Q: What does r2SCAN give for CaRu4O8 [I4/m]?
A: The largest atomic moment is 0.21 μB, the magnetisation is 0.12 T, the size of the spin polarisation at Fermi level is 1 % and the lead of parallel spins over the best other order is 5.7 meV per magnetic atom.